crystal  case  method  local magnetic moment in the atomic spheres of the N at 5.86 fs [μB]  local magnetic moment in the atomic spheres of the N at 13.96 fs [μB]  local magnetic moment in the atomic spheres of the N at 27.21 fs [μB]  local magnetic moment in the atomic spheres of the N at 44.06 fs [μB]  local magnetic moment in the atomic spheres of the N at 69.32 fs [μB]
(110)-oriented molybdenum with 7.2 × 10¹⁴ nitrogen atoms/cm² added to its bare surface  recoil ejection of N from the surface, single recoil event of 6.784 eV, outermost N knocked outward at 0° to the surface normal, 3 N-Mo bonds to the substrate, 0.84 nm² supercell at 0 K  r2SCAN molecular dynamics  0.00  1.14  1.65  1.82  1.90